Simulation summary

Ta on Hf's site next to interstitial H in monoclinic HfO2 (P21/c) (charge -1, spin 1/2, about C1 symmetry, nucleus: O with 2 Hf at 2.02 to 2.12 Å and 1 Ta at 2.07 Å, 2.07 Å from the atom with the most spin) was studied in DD-PBE0 on HSE06 geometries, where its isotropic ¹⁷O hyperfine coupling a equals 4.87 MHz, its axial ¹⁷O hyperfine coupling b (A∥ = a + 2b) equals -3.23 MHz, its quadrupole coupling eQVzz/h of ¹⁷O equals -1.31 MHz and its net spin on the atom (in its Voronoi cell) equals 0.041 electrons.
Within r2SCAN on HSE06 geometries, Si on Zr's site next to Ta on Zr's site in monoclinic ZrO2 (P21/c) (charge 0, spin 1/2, about C1 symmetry, nucleus: O with 3 Zr at 2.08 to 2.14 Å, 2.79 Å from the atom with the most spin) (remark: this charge is never the stable one; in a test radical the isotropic part was over 25% off the all-electron value) is found to have an isotropic ¹⁷O hyperfine coupling a of -49.1 MHz and an axial ¹⁷O hyperfine coupling b (A∥ = a + 2b) of -4.60 MHz.